Computed values

compound; system; functional; remark; harmonic wavenumber [1/cm]; ν̃_harm with H replaced by ²H [1/cm]
α-cristobalite SiO2(101) with 4.9 single silanols per nm²; "band of the antisymmetric Si-O stretch of O bonded to La and two Si (mixed with the Si-O stretch of O bonded to La and Si; one mode per cell) at the reacting site before the step La-O-H* + Hf(NMe2)4 → La-O-Hf(NMe2)3* + HNMe2 (earlier: LaCp3 binds at O-H and loses Cp as CpH, then H2O replaces the grafted group's Cp with OH, releasing CpH (twice)), 1.6 nm² cell"; r2SCAN+rVV10; "such values missed their lab check in r2SCAN+rVV10; other bonds also changed, which the equation doesn't show"; 1050; 1048